DFT results

With a dielectric-dependent hybrid with spin–orbit coupling, we obtain for a SrSnO₃/LaAlₓSc₁₋ₓO₃ (x = 0.25) heterostructure, pseudomorphic on AgTaO₃(001) a hole barrier from the first layer into the second of -0.855 eV, a theoretical first layer's gap of 4.667 eV and a theoretical second layer's gap of 6.292 eV.

Calculations on InAs/Zn0.9375Mg0.0625Te on InAs(110) with HSE06 with spin–orbit coupling yield a hole barrier from the first layer into the second of 0.155 eV, a theoretical first layer's gap of 0.300 eV and a theoretical second layer's gap of 2.002 eV.